{"formula": "orthorhombic CaN3Ti2", "sg": "Immm, orthorhombic", "xc": "GGA-PBEsol", "density of states within about 0.2 eV of the Fermi energy [states/eV per atom]": 0.367, "G_H [GPa]": 103.2, "Young's modulus E in the Hill approximation [GPa]": 259.9, "Poisson's ratio (Hill)": 0.260, "longitudinal sound velocity v_l (polycrystalline) [km/s]": 8.668, "speed of sound (shear waves, polycrystal) [km/s]": 4.938}
{"formula": "tetragonal Pd3TiZn2", "sg": "P4/mmm, tetragonal", "case": "(110) face, 8.1 Å thick film", "xc": "BEEF-vdW", "density of states within about 0.2 eV of the Fermi energy [states/eV per atom]": 0.655, "electron spin polarization in an energy window around E_F [%]": 11.12, "max. atomic spin moment m_s [Bohr magnetons]": 0.812}
{"formula": "L21 Cu2GaSc", "case": "(110) face, 4.3 Å thick film", "xc": "r2SCAN+SOC", "density of states within about 0.2 eV of the Fermi energy [states/eV per atom]": 0.452}
{"formula": "orthorhombic BiPt2Sn", "sg": "Pmmn, orthorhombic", "case": "(001) face, 14.8 Å thick film", "xc": "WC", "remark": "doubtful", "density of states within about 0.2 eV of the Fermi energy [states/eV per atom]": 0.462}
{"formula": "monoclinic GeSe2Te3Y6", "sg": "C2/m, monoclinic", "case": "(010) face, 18.6 Å thick film", "xc": "r²SCAN", "density of states within about 0.2 eV of the Fermi energy [states/eV per atom]": 0.494}
{"formula": "rhombohedral Bi2SbTe", "sg": "R-3m, rhombohedral", "case": "(10-10) face, 8.0 Å thick film", "xc": "GGA-PBEsol", "remark": "doubtful", "density of states within about 0.2 eV of the Fermi energy [states/eV per atom]": 0.489}
{"formula": "tetragonal Al2NbTa2", "sg": "P4/mbm, tetragonal", "case": "(101) face, 12.4 Å thick film", "xc": "TM", "density of states within about 0.2 eV of the Fermi energy [states/eV per atom]": 0.520}
{"formula": "MnP-type PtSi", "case": "(110) face, 7.6 Å thick film", "xc": "r²SCAN", "density of states within about 0.2 eV of the Fermi energy [states/eV per atom]": 0.325}
{"formula": "rhombohedral BaGa4Pd2Rh", "sg": "R-3m, rhombohedral", "case": "(11-20) face, 8.5 Å thick film", "xc": "GGA-PBEsol", "density of states within about 0.2 eV of the Fermi energy [states/eV per atom]": 0.460}
{"formula": "cubic Fe", "sg": "Fm-3m, cubic", "case": "(001) face, 6.8 Å thick film", "xc": "vdW-DF-C09", "density of states within about 0.2 eV of the Fermi energy [states/eV per atom]": 1.012, "electron spin polarization in an energy window around E_F [%]": -30.55}
{"formula": "tetragonal CoCrMn2", "sg": "P4/mmm, tetragonal", "case": "(110) face, 8.1 Å thick film", "xc": "GGA-PBEsol", "remark": "doubtful", "density of states within about 0.2 eV of the Fermi energy [states/eV per atom]": 0.899, "electron spin polarization in an energy window around E_F [%]": -0.89, "max. atomic spin moment m_s [Bohr magnetons]": 2.831}
{"formula": "tetragonal Al5Ir4Nb", "sg": "P4/mmm, tetragonal", "case": "(101) face, 8.7 Å thick film", "xc": "rVV10", "density of states within about 0.2 eV of the Fermi energy [states/eV per atom]": 0.431}
{"formula": "Ga2OSc4", "case": "(100)-cut slab, ca. 8 Å thick, in the ordered crystal's own setting", "xc": "GGA-PBEsol", "density of states within about 0.2 eV of the Fermi energy [states/eV per atom]": 0.842}
{"formula": "monoclinic Co2Sn3Y3", "sg": "C2/m, monoclinic", "case": "(010) face, 4.3 Å thick film", "xc": "AM05", "density of states within about 0.2 eV of the Fermi energy [states/eV per atom]": 0.787}
{"formula": "tetragonal Pt3Rh2", "sg": "I4/mmm, tetragonal", "case": "(101) face, 8.1 Å thick film", "xc": "AM05", "density of states within about 0.2 eV of the Fermi energy [states/eV per atom]": 1.948}
{"formula": "trigonal Al2Hf3Nb", "sg": "P-3m1, trigonal", "case": "(11-20) face, 9.5 Å thick film", "xc": "GGA-PBEsol", "density of states within about 0.2 eV of the Fermi energy [states/eV per atom]": 0.838}